crystal  symmetry  theory  calculated least direct gap [eV]  calculated band gap with spin-orbit coupling [eV]
trigonal KBiVCl6  P-31c  HSE06 hybrid DFT  3.15  2.16